{"compound": "HfCdMgO4", "space_group": "Imma, #74", "method": "GW (G0W0 from r²SCAN)", "theoretical direct gap Eg,dir [eV]": 4.483}
{"compound": "NiFe5Cr2", "space_group": "I4/mmm, #139", "method": "r²SCAN+rVV10", "remark": "doubtful", "cell volume per atom [Å³/atom]": 12}
{"compound": "Cr2Ru3Sn", "space_group": "P4/mmm", "system": "on the lattice of Cr2Ru3Al", "method": "PBEsol", "density of states within about 0.2 eV of the Fermi energy [states/eV per atom]": 1.169, "spin polarization around the Fermi energy [%]": 38.36, "maximum atom-resolved spin moment [Bohr magnetons]": 1.169, "MAE per atom (> 0 for easy axis) [meV/atom]": -0.005, "E_MCA/V (easy axis positive) [MJ/m³]": -0.060, "local orbital moment on the most magnetic species [Bohr magnetons]": 0.001}
{"compound": "Al8As7Sb", "space_group": "R3, #146", "method": "MACE-MPA-0+D3(BJ) (machine-learned potential)", "ΔEf [eV per atom]": -0.3}